Calculated properties

GGA-PBEsol predicts that MgAl2Te4 (P-42m) (remark: without LO-TO splitting) has a top zone-centre optical mode of 353 cm^-1. GGA-PBEsol predicts that Mg2Hf4CN (P-3m1) (on the lattice of Mg2Ti4CN) has a mean density of states in a window of roughly ±0.2 eV centred on E_F of 0.716 states/eV per atom. r²SCAN gives MnAlF5 (Immm) (+2.4% biaxial strain in the (100) plane, other dimensions held) a largest atomic spin magnetic moment of 4.427 Bohr magnetons, a strain energy of 10.95 meV atom⁻¹ and an average in-plane normal stress (+ tensile, − compressive) of 5.670 GPa. Experimentally, unstrained MnAlF5 (phase not stated) has an ordered moment of 4.05 μB (for Mn, 1.2 K). rVV10 predicts that NiSi2 (Cmce) has a mean density of states in a window of roughly ±0.4 eV centred on E_F of 0.332 states/eV per atom. WC predicts that Au5In (C2/m) (remark: doubtful: it includes the strain energy of another functional's geometry) has a formation energy from the elements of -0.09 eV/atom. GGA-PBEsol predicts that NbCr2C2 (R-3m) (+0.75% uniaxial strain along [1-100]) has a min. optical phonon freq. at Γ (imag. as negative) of 146.6 cm^-1. GGA-PBEsol gives chalcopyrite zinc silicon nitride a Debye temperature derived from elastic moduli of 752.6 K. GGA-PBEsol predicts that SrMgSe4 (I222) has an ε(0) of 14.1. r2SCAN+rVV10 predicts that Ge2SSe2Te (P3m1) (remark: without LO-TO splitting) has a top zone-centre optical mode of 349 cm^-1. r²SCAN predicts that Ba2ZnO3 (Pnma) has a formation energy from the elements of -2.42 eV/atom. r2SCAN+D3(BJ) gives wurtzite beryllium monoxide (+2% uniaxial strain along [1-100]) an ε(0) of 7.0. In experiments on unstrained BeO (P63mc), the static permittivity is 6.6. LDA predicts that GaAlBP3 (P3m1) has an aggregate shear-wave velocity V_S of 4.330 km/s and a Debye temperature derived from elastic moduli of 555.8 K. GGA-PBEsol gives Li2IBr (I-42d) a mean electronic dielectric constant ε_∞ of 3.103, a polarization-averaged long-wavelength refractive index of 1.762 and a Δn (n_e − n_o) of 0.004. r2SCAN+D3(BJ)-ATM gives LaPtI (P-3m1) a volume of 32.7 Å3/atom. r²SCAN gives CaMgY4O8 (Amm2) (remark: doubtful: the cell and its end members may not have kept one structure) a ΔE_mix vs. Cmcm CaY2O4 and Cmcm MgY2O4 of 3.251 meV atom⁻¹. r²SCAN gives SnGeO4 (Pmmm) (+3% uniaxial strain along [100]) a volume of 10.9 Å3/atom. r2SCAN+rVV10 predicts that Mg5HgSe4Te2 (P3m1) has a calculated VBM–CBM gap of 0.94 eV. r²SCAN gives CaMnSi2O6 (R-3) (-2% uniaxial strain along [11-20]) a largest atomic spin magnetic moment of 4.420 Bohr magnetons, a strain energy of 1.820 meV atom⁻¹ and a tension-positive uniaxial stress of -2.262 GPa. r²SCAN gives PbB2HfO6 (R-3) a formation energy from the elements of -2.73 eV/atom. SevenNet-0 (machine-learned potential) gives Sc2LiCuO4 (R-3m) (1 + 1 superlattice) a volume of 13.0 Å3/atom. r2SCAN-L predicts that VGaFe2 (P4/mmm) has a formation energy from the elements of -0.17 eV/atom. LAK predicts that SrPt5 (P6/mmm) (-2.4% biaxial strain in the (10-10) plane) has a calculated VBM–CBM gap of 0.00 eV. rVV10 predicts that disilicon hexabromide (SiBr3) (R-3) (at 3 GPa) has a min. optical phonon freq. at Γ (imag. as negative) of 42.00 cm^-1. GGA-PBEsol predicts that MnFeO3 (R3) has a min. optical phonon freq. at Γ (imag. as negative) of 159.4 cm^-1. HSE gives PdGa2S4 (C2/m) a calculated VBM–CBM gap of 0.00 eV. HSE gives Mg2Pt4Zn2B (I4/mmm) a mean density of states in a window of roughly ±0.2 eV centred on E_F of 0.229 states/eV per atom. rev-vdW-DF2 predicts that Ca2CdIn (P4/mmm) (remark: doubtful: it includes the strain energy of another functional's geometry) has a formation energy from the elements of -0.46 eV/atom. GGA-PBEsol gives Ba2SrSb2 (P-3m1) a volume of 41.0 Å3/atom. r2SCAN+D3(BJ) gives TlCl2Br (Cm) a volume of 29.9 Å3/atom. PET-MAD-S 1.6 (machine-learned potential) predicts that SrSnZnSb2 (Cmc21) (remark: without LO-TO splitting) has a top zone-centre optical mode of 152 cm^-1. M06-SX predicts that CaMnSn (P4/nmm) has a net spin moment of 0.00 μB/atom. EAM (force field) predicts that Ta8Ag (I4/mmm) has a min. optical phonon freq. at Γ (imag. as negative) of 64.96 cm^-1.